Computed values

formula & symmetry & theory & result \\
\hline
Zr10Ir3Pt3 & P-62m & r²SCAN & bulk modulus 165 GPa \\
LaZn$_3$Ga$_2$ & C2/m & r²SCAN & volume 18.9 Å³ per atom \\
La$_2$CuSn$_3$ & Fmmm & r²SCAN & states at the Fermi level per eV per atom of its element (La 5d) 0.69; states at the Fermi level per eV per atom of its element (La 4f) 0.062; states at the Fermi level per eV per atom of its element (Cu 3d) 0.066; states at the Fermi level per eV per atom of its element (Sn 5s) 0.021; states at the Fermi level per eV per atom of its element (Sn 5p) 0.13 \\
SrZnIn$_2$ & Cmcm & r²SCAN & absorption of a small sphere in water (400 to 700 nm) 11 μm²/μm³; absorption of a small sphere in water (700 to 1350 nm) 4.9 μm²/μm³ \\